Compound & Symmetry & System & Functional & Remark & Result \\
\hline
3C-carborundum & F-43m & rhodium incorporated on the silicon sublattice, 3C polytype, charge 0, spin 1/2, about C3v symmetry, nucleus: C with 3 Si at 1.86 Å and 1 Rh at 2.03 Å, 2.03 Å from the atom with the most spin & HSE & - & isotropic HFCC for ¹³C 29.2 MHz; axial component b of the carbon-13 hyperfine tensor (A∥ = a + 2b) 18.0 MHz; integrated spin magnetization in the atom's Voronoi volume 0.187 electrons; s-projected spin magnetization within the atom's PAW sphere 0.007 electrons; p contribution to the site's PAW-sphere spin magnetisation 0.095 electrons \\
diamond (carbon) & - & substitutional osmium atom, charge +1, spin 1/2, about D2d symmetry, nucleus: C with 4 C at 1.53 to 1.54 Å, 5.05 Å from the atom with the most spin, mean of 4 alike & PBEsol on HSE06 geometries & not a gapped ground state in this method & isotropic HFCC for ¹³C 1.84 MHz; axial component b of the carbon-13 hyperfine tensor (A∥ = a + 2b) 0.30 MHz; integrated spin magnetization in the atom's Voronoi volume 0.004 electrons \\
wurtzite aluminium nitride & - & beryllium-carbon pair (Be$_\text{Al}$–C$_\text{N}$), charge +1, spin 1/2, about Cs symmetry, nucleus: C with 1 N at 1.53 Å, 1 Be at 1.85 Å and 3 Al at 1.94 to 2.23 Å, part of the defect and with the most spin & HSE & this charge is never the stable one & isotropic HFCC for ¹³C 39.8 MHz; axial component b of the carbon-13 hyperfine tensor (A∥ = a + 2b) 52.6 MHz; integrated spin magnetization in the atom's Voronoi volume 0.563 electrons; s-projected spin magnetization within the atom's PAW sphere 0.016 electrons; p contribution to the site's PAW-sphere spin magnetisation 0.283 electrons \\
baddeleyite-type hafnium(IV) oxide & - & carbon-tungsten pair (C$_\text{O}$–W$_\text{Hf}$), charge -1, spin 1/2, on the O site with 4 Hf at a mean 2.20 Å, about C1 symmetry, nucleus: C with 1 W at 1.85 Å and 3 Hf at 2.26 to 2.32 Å, part of the defect, 1.85 Å from the atom with the most spin & DD-PBE0 on HSE06 geometries & - & isotropic HFCC for ¹³C -11.8 MHz; axial component b of the carbon-13 hyperfine tensor (A∥ = a + 2b) 3.95 MHz; integrated spin magnetization in the atom's Voronoi volume -0.051 electrons \\